Calculated properties

Ruddlesden-Popper Sr3Fe2O6(103) surface (I4/mmm, tetragonal), terminated by Sr over 2 O, from the bulk band edges by r2SCAN+U → electron affinity (EA) 1.10 eV
Er(OH)2Cl(001) surface (P2_1/m, monoclinic), terminated by Cl over H, from the bulk band edges by r2SCAN+rVV10 (remark: 4f levels left out) → electron affinity (EA) 2.45 eV
AgAlSeS (I212121), (011) surface, ending in Ag over Se, from the bulk band edges by HSE → electron affinity (EA) 3.65 eV
C16H12CdN10S2(011) surface (P-1, triclinic), terminated by H over CH, from the bulk band edges by r2SCAN+rVV10 → electron affinity (EA) 2.56 eV